{"formula": "LuCoGaO4", "sg": "Cm, #8", "case": "under 3 GPa", "xc": "HSE06", "theoretical band-gap energy [eV]": 3.05}
{"formula": "Pt4CoRhCu8", "sg": "P2/m, #10", "xc": "PBEsol", "theoretical band-gap energy [eV]": 0.00}